DFT results

WC run on C54 TiSi2 in #70, under 12 GPa pressure finished: mean density of states in a window of roughly ±0.2 eV centred on EF = 0.346 states/eV per atom
rev-vdW-DF2 run on CoNi3Si4 in #146, ε = +2% along [0001], all other strain components zero finished: mean density of states in a window of roughly ±0.2 eV centred on EF = 0.305 states/eV per atom
DFT-LDA run on BiP2 in P21/m finished: mean density of states in a window of roughly ±0.2 eV centred on EF = 0.315 states/eV per atom
DFT-LDA run on Pb2Ge2S3Se3 in #12 finished: mean density of states in a window of roughly ±0.2 eV centred on EF = 0.421 states/eV per atom
r2SCAN meta-GGA run on L12 CoNi3 finished: mean density of states in a window of roughly ±0.2 eV centred on EF = 1.445 states/eV per atom, mean Fermi speed = 2.401 10⁵ m/s, spin polarization near the Fermi level = -82.82 %, highest spin magnetic moment among all atomic sites = 1.982 Bohr magnetons, E − E(R-3m) = 23.01 meV per atom; vs expt.: CoNi3 (Fm-3m): ordered moment 1.9 μB (for Co, neutron diffraction)
GGA-PBE run on CdGeN2 in R3m, +2% biaxial strain in the (0001) plane finished: mean density of states in a window of roughly ±0.2 eV centred on EF = 0.144 states/eV per atom, strain energy = 6.421 meV per atom, mean in-plane stress σ∥ (positive = tensile) = 3.640 GPa
GGA-PBEsol run on fcc Ir in Fm-3m, at 5 GPa finished: mean density of states in a window of roughly ±0.2 eV centred on EF = 0.877 states/eV per atom, mean Fermi speed = 8.147 10⁵ m/s
TPSS run on Co2ZrSi6 in P-3m1 finished: mean density of states in a window of roughly ±0.2 eV centred on EF = 0.301 states/eV per atom
DFT-LDA run on ordered Sn0.25Ge0.75 in #115 finished: mean density of states in a window of roughly ±0.2 eV centred on EF = 0.064 states/eV per atom, VRH shear modulus G = 43.09 GPa, E_VRH = 105.1 GPa, C11 = 124.2 GPa, C12 = 21.78 GPa, C13 = 41.32 GPa
DFT-LDA run on δ-TiH2 in #225, under 6 GPa pressure finished: mean density of states in a window of roughly ±0.2 eV centred on EF = 0.536 states/eV per atom, mean Fermi speed = 2.021 10⁵ m/s
GGA-PBEsol run on Mg3GaP in Pm-3m finished: mean density of states in a window of roughly ±0.2 eV centred on EF = 0.532 states/eV per atom, VRH shear modulus G = 20.34 GPa, E_VRH = 53.05 GPa, C11 = 93.22 GPa, C12 = 21.10 GPa, C44 = 13.59 GPa
r2SCAN meta-GGA run on NaYNi4Si2 in P-6m2 finished: mean density of states in a window of roughly ±0.2 eV centred on EF = 0.574 states/eV per atom
DFT-LDA run on AuSbTe2 in R3m, -1.5% biaxial strain in the (0001) plane finished: mean density of states in a window of roughly ±0.2 eV centred on EF = 0.552 states/eV per atom, mean Fermi speed = 8.733 10⁵ m/s
DFT-LDA run on face-centered cubic Sn finished: mean density of states in a window of roughly ±0.2 eV centred on EF = 0.513 states/eV per atom
PBE+D3 run on Au3CuSn4 in P2/m, -2.4% biaxial strain in the (010) plane, other dimensions held finished: mean density of states in a window of roughly ±0.2 eV centred on EF = 0.321 states/eV per atom
GGA-PBEsol run on GeSiCSn in Cm, +0.75% biaxial strain in the (001) plane finished: mean density of states in a window of roughly ±0.2 eV centred on EF = 0.304 states/eV per atom